alpha-quartz silica, Si-site C next to Si-site C, defect charge +1, electron spin 1/2, point symmetry ~C1
functional: PBEsol on HSE06 geometries
net spin on all the C atoms: 0.00 electrons
net spin on all the O atoms: 1.00 electrons
net spin on all the Si atoms: 0.00 electrons